According to r2SCAN on r2SCAN+rVV10 geometries, a free-standing (201) slab of antipolar orthorhombic (Pbca) HfO2 with 3 cation layers (indexed on a 10.0 × 5.2 × 5.0 Å cell, bare) (remark: not checked against measurements; the film left that phase as it relaxed, and what it became depends on the search) has a slab energy in excess of the bulk crystal divided by the total area of both surfaces of 1.541 J/m^2, a relative energy ΔE referenced to monoclinic P21/c bulk of 1230.1 meV per cation and an absolute vacuum-level difference between the two surfaces of 0.00 eV. At the LDA on r2SCAN+rVV10 geometries level, a T-phase (P42/nmc) Hf0.5Zr0.5O2 (112) film with 5 layers of metal ions and vacuum on both sides (indexed on a 3.6 × 3.6 × 5.2 Å cell, Hf and Zr in alternate planes, bare) (remark: not checked against measurements; the film left that phase as it relaxed, and what it became depends on the search) shows a slab energy in excess of the bulk crystal divided by the total area of both surfaces of 1.808 J/m^2, a relative energy ΔE referenced to monoclinic P21/c bulk of 912.3 meV per cation and an absolute vacuum-level difference between the two surfaces of 0.00 eV. According to r2SCAN+rVV10, a free-standing (010) slab of polar orthorhombic (Pca21) ZrO2 with 2 cation layers (polar axis c, in-plane lattice relaxed, with areas as cut, bare) (remark: not checked against measurements; the film left that phase as it relaxed, and what it became depends on the search) has a slab energy in excess of the bulk crystal divided by the total area of both surfaces of 0.979 J/m^2, a relative energy ΔE referenced to monoclinic P21/c bulk of 853.6 meV per cation and an absolute vacuum-level difference between the two surfaces of 0.00 eV. According to r2SCAN on r2SCAN+rVV10 geometries, a free-standing (001) film of 2 cation layers cut from α-PbO2-type (Pbcn) GeO2 (indexed on a 4.3 × 5.3 × 4.8 Å cell, bare) (remark: not checked against measurements; the film left that phase as it relaxed, and what it became depends on the search) has a slab energy in excess of the bulk crystal divided by the total area of both surfaces of 1.021 J/m^2, a total energy minus that of the bulk rutile (P42/mnm) phase of 839.0 meV per cation and an absolute vacuum-level difference between the two surfaces of 0.00 eV. According to r2SCAN+rVV10, a substrate-free film of 2 cation layers cut parallel to (0001) from a wurtzite-type ZnO crystal (P63mc) (2×2 cell, with 1 × (O²⁻ added on the positive face and O²⁻ taken off on the negative face) per 36 Å² cell, faces named by its polarization as cut) (remark: not checked against measurements; the film left that phase as it relaxed, and what it became depends on the search; the phase may yet survive in DFT) has a slab energy in excess of the bulk crystal divided by the total area of both surfaces of 0.949 J/m^2, an energy referenced to the bulk hexagonal wurtzite (P63mc) crystal of 535.1 meV per cation and an electron potential energy in vacuum outside the positive polar surface minus that outside the negative one of 0.00 eV. According to r2SCAN on r2SCAN+rVV10 geometries, a free-standing (0001) film of 4 cation layers cut from hexagonal (P-3m1) La2O3 (indexed on a 3.9 × 3.9 × 6.1 Å cell, 2×2 cell, with 7 H2O taken up on each face per 53 Å² cell) (remark: not checked against measurements; the film left that phase as it relaxed, and what it became depends on the search; the phase may yet survive in DFT) has a surface excess energy per unit area relative to the parent crystal and gaseous H2O at 0 K, averaged over both sides of -1.451 J/m^2 and an energy relative to the bulk hexagonal (P-3m1) phase and free H2O at 0 K of -605.0 meV per cation.